Compound  Space group  Case  Method  Remark  Result
fragmentation of surface-bound Ni(CH$_{2}$CHCH$_{2}$)$_{2}$ into surface-bound Ni(CH$_{2}$CHCH$_{2}$) and CH$_{2}$CHCH$_{2}$ on NiSi(111) with Ni/Si termination and a pre-existing Si adlayer of 2.6 atoms nm⁻²  -  lateral cell area: 1.16 nm²  rev-vdW-DF2  this method missed its lab check on clean surfaces' barriers  energy barrier for the surface reaction from the adsorbed initial state 0.33 eV; E$_{TS}$ relative to the gas-phase reactant -1.45 eV; ΔΔE_TS (covered − clean, each vs. gas phase) 1.15 eV
Ti$_{2}$N (dititanium nitride)  P4$_{2}$/mnm  migration of the I interstitial, top of the minimum-energy path for diffusion along [001], 6 Ti and 6 N in the coordination shell of I  r2SCAN  -  d$_{min}$(I-Ti) 2.41 angstrom; d$_{min}$(I-N) 2.70 angstrom; separation of the iodine atom from the closest ideal I-neighboring titanium lattice site 1.78 angstrom; iodine hopping distance 1.51 angstrom
SiO2 on the polar faces of GaN  -  added S atom (bonded to 3 Ga at 2.22 to 2.25 Å; 0.4 Å into the GaN from the interface at the N face (000-1) of GaN) at an N dangling bond (backed by three Ga) with S in place of the N (charge 0; 0.4 Å into the GaN from the interface at the N face (000-1) of GaN) in a stack  HSE06 ΔSCF  atoms' shifts narrowly missed their lab check; one small model of the interface  sulfur 2p3/2 core-electron binding energy (ref. GaN VBM, single-line experimental calibration) 160.07 eV
amorphous In-Ga-Zn-O (In:Ga:Zn = 3:2:1)  -  Ga atom (with a share of the trapped electrons; neighbours O at 1.88, 1.91 and 1.94 Å; nearest metal Ga at 2.38 Å; 1.73 Å from the defect) at an O vacancy holding one H (charge -1; as H on metal; the missing O was bonded to 2 In and 2 Ga; nearest metals Ga at 1.6 Å, Ga at 1.7 Å, In at 2.5 Å, In at 2.9 Å and In at 3.5 Å)  r2SCAN  such values missed their lab check; a learned potential made the glass; metals trap two of the electrons, and in HSE06 such forms are almost never as stable as charge +1; includes a lasting rearrangement of the glass; the sign means little, as η is near 1  ⁷¹Ga QCC (C_Q) 23.3 MHz; quadrupolar asymmetry parameter η$_{Q}$ 0.96
Mg1 Se2 Zn1  P-4m2  Si at the Se position, ordered phase of the alloy  HSE06  a charge may not be stable; the host's gap may be too narrow  E(-/2-) - E$_{VBM}$ 2.94 eV; E$_{CBM}$ - E(-/2-) 0.00 eV
a-ZrO$_{2}$ on a-Al$_{2}$O$_{3}$  -  Zr atom (bonded to 6 O at 2.06 to 2.33 Å and 1 Al at 3.19 Å; 2.3 Å from the defect's centre; 0.6 Å into the amorphous ZrO2 from the interface) at an O vacancy (charge 0; 0.9 Å into the amorphous Al2O3 from the interface) in a stack  PBEsol ΔSCF on HSE06 geometries  atoms' shifts narrowly missed their lab check; one small model of the interface; includes a wider rearrangement of the stack  core-level shift (CLS) of Zr 3d from its mean binding energy inside the pristine (defect-free) amorphous ZrO$_{2}$ -0.27 eV; zirconium 3d chemical shift excluding final-state screening, referred to the average photoemission line inside the amorphous ZrO$_{2}$ film without the defect 0.08 eV; total minus initial-state Zr 3d BE shift, both measured from the mean line inside the amorphous ZrO$_{2}$ with the defect absent -0.35 eV
BN  F-43m  Mg on B's site next to Mg on B's site, charge 0, spin 1, about C2v symmetry, nucleus: Mg with 4 N at 1.81 to 1.86 Å, part of the defect, 1.86 Å from the atom with the most spin, mean of 2 alike  DD-PBE0 on HSE06 geometries  probably depends on the cell's size  C$_{Q}$(²⁵Mg) 13.5 MHz; local spin population from Voronoi analysis 0.026 electrons
ferroelectric orthorhombic (Pca2_1) ZrO$_{2}$(001) sandwiched between short-circuited Co-terminated CoSi$_{2}$(001) electrodes  -  8 cation planes thick, fluorite-type CoSi2 strained to fit the film, abrupt single-domain model, polarization counted from cubic fluorite, polarized from bottom to top, with one O moved from the film's outermost layer into the electrode at the bottom interface, one per 53 Å², neutral cell, planes counted from the interface that the polarization points away from  r²SCAN+rVV10  not checked against measurements  out-of-plane polar offset Δz(cation–anion) at cation plane 2 0.42 angstrom; out-of-plane polar offset Δz(cation–anion) at cation plane 3 0.39 angstrom; out-of-plane polar offset Δz(cation–anion) at cation plane 4 0.39 angstrom; out-of-plane polar offset Δz(cation–anion) at cation plane 5 0.39 angstrom; out-of-plane polar offset Δz(cation–anion) at cation plane 6 0.41 angstrom; out-of-plane polar offset Δz(cation–anion) at cation plane 7 0.42 angstrom